DFT results

ordered CsBr0.6I0.4 (No. 12) | optB86b-vdW | calculated max. energy gap near E_F: 3.766 eV | calculated highest occupied to lowest unoccupied eigenvalue gap: 3.766 eV